Computed values

## Fe substituting for S in free-standing monolayer 2H-MoS2
DFT-HSE06 results
remark: such sites, shapes and spins missed their lab check
shortest Fe–Mo interatomic distance at charge -1: 2.61 angstrom
Bader charge of the Fe atom in charge state -1: 0.52 e